First-principles data

compound & space group & experiment & method & result \\
\hline
TaW$_{4}$IrB$_{2}$ (tantalum tungsten iridium boride) & I4/mcm & - & PBE & volume per atom 13.6 Å^3/atom \\
CsKLiAlF6 & F-43m & - & r²SCAN & ΔH$_{f}$ -3.41 eV/atom \\
LiFeF$_{4}$ (lithium iron fluoride) & Pbcn & - & HSE06 & volume per atom 10.4 Å^3/atom \\
Na$_{3}$Fe$_{5}$O$_{8}$ (sodium iron oxide) & P-4 & - & r²SCAN & net spin moment 0.19 Bohr magnetons per atom \\
Hf(CN2)2 & P2/m & - & r2SCAN+rVV10 & ΔH$_{f}$ -0.53 eV/atom \\
CrBr$_{2}$ (chromium bromide) & Pnnm & - & r2SCAN+U+rVV10 & largest atomic magnetic moment 3.59 μ_B; net magnetization 0.58 T; energy change from FM to the most stable non-FM ordering 9.9 meV per magnetic atom \\
HfCuGe2 & P4/nmm & - & r²SCAN & ΔH$_{f}$ -0.42 eV/atom \\
FeCrO$_{2}$(OH)$_{2}$ & Fdd2 & - & r²SCAN & volume per atom 8.0 Å^3/atom \\
ordered K$_{0.5}$Na$_{0.5}$MnO$_{2}$ & Pm & - & r2SCAN+U & net spin moment 0.00 Bohr magnetons per atom \\
CuTe2I & C2221 & CuTe2I (P21/c): optical gap 1.2 eV (single crystal, 298 K, spectral reflectance) & HSE06 & theoretical E$_{g}$^dir 1.82 eV \\
CoFe3O6 & Cm & - & HSE06 & theoretical band gap 2.65 eV \\
intermetallic LiMn$_{6}$Sn$_{6}$ & P6/mmm & - & r²SCAN & largest atomic magnetic moment 3.65 μ_B; net magnetization 0.00 T; modulus of the electron spin polarization P(E$_{F}$) 0.0 %; energy change from FM to the most stable non-FM ordering -11 meV per magnetic atom \\